Simulation summary

[HSE06] (10-10)-oriented Al3FeTi2 surface (P63/mmc), 13.1 Å thick film: magnetic moment = 0.5 μB per atom
[HSE06] NiBa3N2O (P4/mmm), neutral native barium interstitial (Ba_i), 28-atom supercell: calculated widest gap in the density of states around EF = 0.961 eV, calculated electronic gap between occupied and empty levels = 0.961 eV, total spin magnetic moment of the cell = 6 μ_B, maximum site-projected spin moment = 1.240 μ_B
[PBEsol] TiCuSb (I4/mmm): formation energy = -0.3 eV/atom
[r2SCAN] (010)-oriented NiVGe surface (P21/m), 10.1 Å thick film: γ_surf = 2.1 J/m2
[HSE06] (10-10)-oriented RhLiSe2 surface (P-3m1), 13.0 Å thick film (remark: doubtful: it includes the strain energy of another functional's geometry): γ_surf = 0.8 J/m2
[HSE06] CsLuTe2 (P63/mmc), (11-20) surface, 4.4 Å film: mean nearest-neighbour (NN) spacing = 3.159 Å, film thickness (nucleus to nucleus) = 2.938 Å, minimum nearest-neighbour distance = 2.913 Å
[r2SCAN] TlHgKTe (F-43m): cell volume per atom = 34 A^3/atom
[PBEsol] Sn2CuAu8 (Immm), neutral copper antisite on the gold site (Cu_Au) (12-fold site), 33-atom supercell: density of states within about 0.4 eV of the Fermi energy = 0.311 states/eV per atom